First-principles data

Formula & Space group & System & Theory & Remark & HSE06 hybrid-functional diffusion barrier of magnesium vacancies along the easiest route [eV] \\
\hline
Mg2O5Te & C2/c & ion: Mg, by: vacancy, directions: 1 & HSE06 (on a learned potential's structures, which DFT didn't relax again where its forces were small, with any size correction from that potential's own relaxations, and in HSE06's lattice) & - & 0.53 \\
magnesium manganese oxide (Mg3MnO4) & R-3m & ion: Mg, by: vacancy, directions: 1 & a search for hops corrected in HSE06 (with a learned potential, which alone relaxed some or all structures) & here with no correction for the supercell's size & 1.91 \\